PBEsol on r2SCAN+rVV10 geometries gives a 180° ferroelectric domain wall lying in the (10-10) plane of wurtzite Al0.796B0.204N (zigzag-type IDB*, one random solid-solution snapshot, N = 216 sites) (remark: not checked against measurements; the path didn't fully converge) an average activation energy per unit wall area for moving a flat domain wall by one step of 419 mJ/m².